We ran HISS on the (110) surface of Mg2PdAu8 [C2/m] (11.6 Å film) and found that its workfunction is 4.39 eV.
When Ga on the C site in rhombohedral Sc2C3N6 [R-3c, no. 167] (substitution level 1/12) is calculated with HSE06, the substitution energy is 4.00 eV.
When the neutral O vacancy (site 1 of 4) in monoclinic NaCu2H2Se2O10 [C2/m, no. 12] (34-atom simulation cell) is calculated with PBEsol (remark: doubtful: the moment doesn't fit the electron count, so bands are partly filled on this k-mesh), the net spin magnetisation per cell is 0.989 μB and the max. atomic spin moment ms is 0.247 μB.
When the neutral Ta vacancy (next to 4 Fe, 4 Nb and 6 Ta) in orthorhombic Ta3Nb2Fe [Cmmm, no. 65] (24-atom simulation cell) is calculated with HSE03, the average DOS within approximately ±0.4 eV of the Fermi level is 0.976 states/eV per atom, the spin polarisation in the vicinity of the Fermi level is 2.91 %, the net spin magnetisation per cell is 5.561 μB and the max. atomic spin moment ms is 2.862 μB.
We ran BEEF-vdW on the (100) surface of VMoRu [P4/nmm] (7.5 Å film) (remark: doubtful: it includes the strain energy of another functional's geometry) and found that its surface energy per unit area is 2.93 J/m².
We ran PBEsol on monoclinic SrHg2InBi [C2/m, no. 12] and found that its volume is 28.2 Å³/atom.
When monoclinic Ag2ZnIn2S5 [Cm, no. 8] is calculated with r²SCAN, the length of lattice vector a is 20.96 Å, the unit-cell parameter b is 3.984 Å, the c-axis length is 5.843 Å, the mass density is 4.753 g/cm^3, the mean nearest-neighbour (NN) spacing is 2.423 Å and the cell angle beta (conventional cell) is 106.1 degrees.
When Ta2Nb4Al7 [R-3m] is calculated with r²SCAN, the average DOS within approximately ±0.4 eV of the Fermi level is 0.575 states/eV per atom and the energy relative to the composition-weighted average of Ta6Al7 and Nb6Al7 in their R-3m forms is 2.361 meV/atom.
We ran PBEsol on a (001) slab of LaPdGe2 (ca. 9 Å thick, outermost lanthanum exchanged for yttrium) and found that its mean nearest-neighbour (NN) spacing is 2.637 Å, its thickness t measured between outermost atomic centres is 6.755 Å and its substituent–host NN distance in the slab is 3.022 Å.
We ran PBEsol on monoclinic Ga4Al6P2Sb3As5 [C2, no. 5] (remark: doubtful: it relaxed to a cell whose proportions differ from the given one's by over 8%) and found that its volume is 24.0 Å³/atom.
We ran r2SCAN+D3(BJ)-ATM+SOC on La substituting for Sr in SrCuIn3 [I4mm] (1 in 5) (remark: doubtful: it includes the strain energy of another functional's geometry) and found that its substitution energy is -0.47 eV.
When the (001) facet of tetragonal CaLa4N4 [I4/m, no. 87] (5.3-Å-thick slab) is calculated with AM05, the workfunction is 0.99 eV.
When Br on the B site (site 4 of 4) in beta-B3Si (substitution level 1/48) is calculated with PET-OMat-S (machine-learned potential), the substitution energy is 6.47 eV.
When rhombohedral SrCu [R-3m, no. 166] is calculated with BEEF-vdW (remark: doubtful: it includes the strain energy of another functional's geometry), the heat of formation is -0.13 eV/atom.
When NaLiReI6 [P312] is calculated with PBEsol (remark: not the ground state; doubtful), the direction-averaged hole mass mh (harmonic mean) is 1.225 m_e.
We ran r²SCAN on the (010) facet of orthorhombic Sc6Au5Ga [Cmmm, no. 65] (21.4-Å-thick slab) and found that its workfunction is 3.78 eV.